{"formula": "CeHg2I8", "sg": "C2/m, no. 12", "xc": "r²SCAN+rVV10", "average Bader charge of Ce [e]": 1.85, "average Bader charge of Hg [e]": 0.42, "average Bader charge of I [e]": -0.34}
{"formula": "La2Pd3Ga9", "sg": "C2/c, no. 15", "xc": "r2SCAN", "average Bader charge of La [e]": 1.37, "average Bader charge of Pd [e]": -0.87, "average Bader charge of Ga [e]": -0.01}
{"formula": "Pd5RhTe12", "sg": "C2/m", "xc": "r²SCAN+rVV10", "average Bader charge of Pd [e]": -0.16, "average Bader charge of Rh [e]": -0.20, "average Bader charge of Te [e]": 0.08}
{"formula": "Ta2Ni2Ir", "sg": "P4/mbm, no. 127", "xc": "r2SCAN", "average Bader charge of Ta [e]": 1.52, "average Bader charge of Ni [e]": -0.91, "average Bader charge of Ir [e]": -1.22}
{"formula": "CdZnSeS", "sg": "P3m1, no. 156", "xc": "r2SCAN", "average Bader charge of Cd [e]": 0.82, "average Bader charge of Zn [e]": 0.95, "average Bader charge of Se [e]": -0.82, "average Bader charge of S [e]": -0.96}
{"formula": "Ca4Pt2In5", "sg": "P2/m", "xc": "r2SCAN", "average Bader charge of Ca [e]": 1.36, "average Bader charge of Pt [e]": -1.48, "average Bader charge of In [e]": -0.50}
{"formula": "Fr2Hg3Ge2S8", "sg": "P-1", "xc": "r²SCAN+rVV10", "average Bader charge of Fr [e]": 0.85, "average Bader charge of Hg [e]": 0.54, "average Bader charge of Ge [e]": 1.43, "average Bader charge of S [e]": -0.77}
{"formula": "Ba3Bi(BO3)3", "sg": "R-3, no. 148", "xc": "r2SCAN", "average Bader charge of Ba [e]": 1.63, "average Bader charge of Bi [e]": 2.00, "average Bader charge of B [e]": 2.39, "average Bader charge of O [e]": -1.56}